Computed values

crystal, system, functional, remark, result
H at an interstitial site in amorphous In-Hf-Zn oxide (In:Hf:Zn = 3:1:2 at. ratio), "145-atom supercell, sample 3, E_F at the CBM, referenced to ½H2", HSE06 (relaxed in HSE06), a learned potential made the glass; not checked against measurements; includes a lasting rearrangement of the glass, lowest formation energy over all sites for a hydroxyl next to two trapped electrons at charge -1 -0.26 eV
interstitial H in amorphous In-W-O with an In/W atomic ratio of 5/1, "165-atom supercell, sample 2, E_F at the CBM, referenced to ½H2", r2SCAN, a learned potential made the glass; not checked against measurements, "E_form (q = +1, most stable site) -1.21 eV; lowest formation energy over sites at charge -1, considering only hydride configurations at -1 0.58 eV"
interstitial H in amorphous In-W oxide (In:W = 14:1), "mean over samples, Fermi level at the conduction band minimum, against ½H2", r2SCAN, "a learned potential made the glass; not checked against measurements; single trapped electrons weren't searched, and may be lower in hybrids", "E_form (q = +1, most stable site) -1.57 eV; lowest formation energy over sites at charge -1, considering only hydride configurations at -1 1.05 eV"
interstitial H in amorphous Ga-Zn-O with an Ga/Zn atomic ratio of 1/2, "156-atom supercell, sample 4, E_F at the CBM, referenced to ½H2", HISS, a learned potential made the glass; not checked against measurements, "E_form (q = +1, most stable site) -0.49 eV"